Simulation summary

Compound; Space group; Functional; Result
RaMnF5; P212121; r2SCAN+U; "Mn-projected spin moment magnitude from a calculation with spin-orbit coupling 3.28 μ_B; total spin magnetic moment with spin-orbit coupling 4.00 μB per formula unit"
orthorhombic PbCuTe2O7; Pbcm; DFT-r2SCAN; Cu-projected spin moment magnitude from a calculation with spin-orbit coupling 0.66 μ_B
Ta2WCr; Fm-3m; DFT-r2SCAN; Cr-projected spin moment magnitude from a calculation with spin-orbit coupling 1.55 μ_B
triclinic TlPuGeO5; P-1; DFT-r2SCAN; "Pu-projected spin moment magnitude from a calculation with spin-orbit coupling 2.57 μ_B; total spin magnetic moment with spin-orbit coupling 2.85 μB per formula unit"
tetragonal Rb2WBr2F4; I4/mmm; r2SCAN+U+rVV10; W-projected spin moment magnitude from a calculation with spin-orbit coupling 0.86 μ_B
monoclinic HgV2Se4; C2/m; r2SCAN+rVV10; V-projected spin moment magnitude from a calculation with spin-orbit coupling 1.25 μ_B
orthorhombic MnCuAu14; Amm2; DFT-r2SCAN; Mn-projected spin moment magnitude from a calculation with spin-orbit coupling 4.33 μ_B
tetragonal Au(BF4)F; P4/n; DFT-r2SCAN; Au-projected spin moment magnitude from a calculation with spin-orbit coupling 0.33 μ_B